At the ωB97X-D3(BJ) level, the transition state of the gas-phase ligand exchange WH2Cp2 + Al(CH3)3 → WH(CH3)Cp2 + AlH(CH3)2 (singlet reaction channel) shows a forming Al–H bond length of 1.62 Å and a forming-bond Al-H Mayer BO of 0.65.

According to DFT (LDA), the rutile polymorph of TiO2 ((111)-oriented film under +1% biaxial strain, space group C2/c, axes of the ideal rutile cell with a ≤ b, single domain, 0 K, constant strain) (remark: the same calculation in r2SCAN+rVV10 missed its lab check; its symmetry isn't settled; undoped rutile TiO2 comes out much too soft) has a large-signal out-of-plane permittivity over ±1 MV/cm of 253, an out-of-plane ΔP at 1 MV/cm of 22.30 μC/cm² and an energy stored per unit volume at a through-thickness field of 1 MV/cm of 9.72 J/cm³.

According to DFT-PBEsol, Si at the coincidence interface of Rh(111) with Si-terminated 3C-SiC(111) (areal solute density 1/0.75 nm⁻², commensurate 4:3 surface cells, θ = 30°, ε(SiC) = 0.7%, 0.7%) (remark: not checked against measurements; an idealized interface, with no sites tried inside the SiC) has an energy change on moving the solute from a substitutional site in bulk Rh to the most stable segregation site of 0.03 eV.

According to CCSD(T)//ωB97X-D3(BJ), the formation of the MoCl2Br2⁺/Cl⁻ ion pair in electron collisions with free MoCl3Br2 molecules (remark: not checked against measurements; some of this molecule's thresholds have a large triples correction) has a minimum energy thermochemically required for the reaction at 0 K of 6.91 eV.

According to PBEsol on r²SCAN geometries, Mo-for-Ni substitution in amorphous Ni55W45 (site average) (remark: not checked against measurements; a learned potential made the glass; only 2 sites gave a value; sites were chosen for an easy hop of the host's atom) has an Eb(solute–V_Ni), neighbouring pair, positive for attraction of -0.02 eV.

According to HISS, the chlorine-on-oxygen substitutional defect in amorphous indium-gallium-zinc oxide (In:Ga:Zn molar ratio of 5:1:6) (remark: a learned potential made the glass; not checked against measurements; some sites trap no further electrons; some of its traps are shallow in r2SCAN, and may ionise in a larger cell) has a std. dev. of the charge-state transition level ε(+1/-1) over sites of 0.42 eV.

According to ωB97M-V//ωB97X-D3(BJ), the gas-phase reaction RuO4 + B(OH)(OSiH3)2 → RuO3(OB(OSiH3)2)(OH) (second reactant: a molecular model of boron's hydroxyl; surface modeled: silica) (remark: not checked against measurements; a species has a lower, rearranged form) has a reaction enthalpy ΔHr (298 K) of 112.9 kJ mol⁻¹, a reaction free energy ΔG at 100 °C and 1 bar of 172.4 kJ mol⁻¹, a reaction free energy ΔG at 200 °C and 1 bar of 189.4 kJ mol⁻¹, a reaction free energy ΔG at 300 °C and 1 bar of 206.4 kJ mol⁻¹ and a reaction free energy ΔG at 400 °C and 1 bar of 223.3 kJ mol⁻¹.

According to DFT (r2SCAN), Au segregated at the Σ9 (114)[1-10] symmetric tilt grain boundary in bcc Mo (on a Mo site at a distance of 1.3 Å from the grain boundary plane, 1 solute atom per 0.84 nm² of boundary) (remark: this method missed its lab check) has an E_seg relative to a substitutional site in bulk Mo (negative if bound) of -0.82 eV.